PdTe<sub>2</sub> (palladium ditelluride) (#186) / DFT (r2SCAN) / centre of the filled Pd d states -4.04 eV
keithconnite (Pd<sub>20</sub>Te<sub>7</sub>) / DFT (r2SCAN) / centre of the filled Pd d states -2.80 eV